First-principles data

Task: estimate the PBE result for Al5Ta3 (space group Pmmm).
Answer: density of states within about 0.2 eV of the Fermi energy 0.505 states/eV per atom

Q: What does PBE+U give for NiCaSi2O6 clinopyroxene (uniaxial ε_[001] = +2%, ε⊥ = 0)?
A: The largest on-site spin moment is 1.766 μ_B.

Q: What does SCAN give for Pd2CoNi (space group Fm-3m) (at 6 GPa)?
A: The density of states within about 0.2 eV of the Fermi energy is 0.693 states/eV per atom, the average Fermi velocity is 3.859 10⁵ m/s, the near-EF spin polarization is -71.62 % and the largest on-site spin moment is 2.159 μ_B.

Task: estimate the PET-OMAD-S (machine-learned potential) result for Al2B3N5 (space group C2) (-3% isotropic strain within the (001) plane).
Answer: average volume per atom 7.2 Å3/atom

Q: What does PBEsol give for MnLiF3 (space group Pm-3m)?
A: The magnetization M is 0.00 μ_B/atom.

Task: estimate the PBEsol result for ordered Ta1.5Nb1.5Si (space group R32).
Answer: average volume per atom 16.3 Å3/atom

Task: estimate the mBJ result for MgSiN2 (space group P3m1) (on the lattice of MgGeN2) (remark: doubtful).
Answer: reciprocal of the direction-averaged inverse hole effective mass 1.208 m_0

Q: What does r2SCAN give for anti-CdCl2-type Cs2O (space group R-3m) (remark: without LO-TO splitting)?
A: The highest-frequency Γ mode without LO–TO splitting is 282 cm⁻¹.

Q: What does PBE give for Sn6Co2Li (space group P4/mbm)?
A: The formation energy from the elements is -0.11 eV per atom.

Q: What does PBEsol give for Sn2ZnCdO6 (space group R3) (+1% isotropic strain within the (0001) plane)?
A: The calculated Eg (direct) is 1.016 eV.

Q: What does HSE06@PBE give for BAlAsSb (space group R3m)?
A: The calculated energy band gap is 1.27 eV.

Task: estimate the PBEsol+D3(BJ) result for ordered CdS0.5Se0.5 (space group P-6m2) (+2.4% isotropic strain within the (0001) plane).
Answer: strain energy 9.043 meV per atom and mean in-plane stress σ∥ (positive = tensile) 2.726 GPa

Task: estimate the rVV10 result for HfSSe (space group P3m1) (uniaxially strained by +2% along [11-20]).
Answer: lowest zone-centre optic mode frequency (negative when imaginary) 93.62 cm⁻¹

Task: estimate the r²SCAN+rVV10 result for ZnHgCd2Te4 (space group P3m1).
Answer: reciprocal of the direction-averaged inverse hole effective mass 0.153 m_0

Task: estimate the PET-OMAD-S (machine-learned potential) result for InGa2NAs2 (space group P3m1).
Answer: stiffness matrix element C44 28.23 GPa, Poisson's ratio νH in the Hill approximation 0.359, hardness (Vickers, empirical estimate) 3.382 GPa, polycrystalline longitudinal sound velocity 4.229 km/s, polycrystalline transverse sound velocity 1.984 km/s and Debye characteristic temperature from elastic data 243.6 K

Q: What does PBE+U give for Fe7GdLu2Si2 (space group P63/mmc)?
A: The largest on-site spin moment is 7.070 μ_B.

Task: estimate the RPBE result for NbTiSr2O6 (space group P4/mmm) (-2% isotropic strain within the (001) plane) (remark: doubtful: the k-mesh, or the interpolation on it, may be too coarse).
Answer: density of states within about 0.2 eV of the Fermi energy 0.201 states/eV per atom

Task: estimate the r2SCAN result for Nb3Mg (space group Pm-3m) (remark: doubtful: it includes the strain energy of another functional's geometry).
Answer: relative total energy (Pm-3n phase taken as zero) 8.460 meV per atom

Q: What does PBE give for Al3AsSb2 (space group P3m1)?
A: The average volume per atom is 28.0 Å3/atom.

Q: What does RPBE give for Zr7WN8 (space group P-3m1)?
A: The density of states within about 0.4 eV of the Fermi energy is 0.452 states/eV per atom.

Q: What does PBE give for alpha-NaOH (uniaxially strained by -1.5% along [100]) (remark: doubtful)?
A: The reciprocal of the direction-averaged inverse hole effective mass is 2.317 m_0.

Task: estimate the PBE result for beta-PdBi (+0.5% isotropic strain within the (001) plane).
Answer: density of states within about 0.4 eV of the Fermi energy 0.472 states/eV per atom and mean in-plane stress σ∥ (positive = tensile) 0.501 GPa

Task: estimate the PET-MAD-S 1.6 (machine-learned potential) result for CuNaAs (space group P63/mmc).
Answer: compression modulus 46 GPa

Q: What does PBEsol give for ZnCdSSe (space group R3m)?
A: The formation energy from the elements is -0.62 eV per atom.

Q: What does PET-MAD-S 1.6+D3(BJ) (machine-learned potential) give for GaInSSe (space group P-3m1) (+1.2% isotropic strain within the (0001) plane) (remark: without LO-TO splitting)?
A: The highest-frequency Γ mode without LO–TO splitting is 308 cm⁻¹.

Task: estimate the PBEsol result for GeO2 (space group C2221).
Answer: CBM effective mass 0.48 m_0

Q: What does PBE give for Pd2Co3Ge2Si3 (space group Cmmm)?
A: The density of states within about 0.2 eV of the Fermi energy is 0.529 states/eV per atom.

Q: What does PBE give for AlSc5N6 (space group P-3m1) (remark: doubtful: it includes the strain energy of another functional's geometry)?
A: The formation energy from the elements is -1.79 eV per atom.

Q: What does PBE give for Sn2Ge3SiN8 (space group Pm)?
A: The average volume per atom is 13.6 Å3/atom.

Task: estimate the PBEsol result for an atomically thin sheet of BiSbSe3.
Answer: mean nearest-neighbor separation 2.828 Å, separation of the outermost nuclei along the surface normal 6.946 Å, a-axis lattice constant 4.051 Å, b 7.034 Å and average distance from the Se site to the atoms in its nearest-neighbour shell 2.913 Å

Q: What does WC give for ZnMgSeTe (space group Pmm2) (+0.5% isotropic strain within the (001) plane)?
A: The calculated energy band gap is 1.31 eV.

Task: estimate the PET-MAD-S 1.6 (machine-learned potential) result for AgNaFBr (space group R3m).
Answer: average volume per atom 19.3 Å3/atom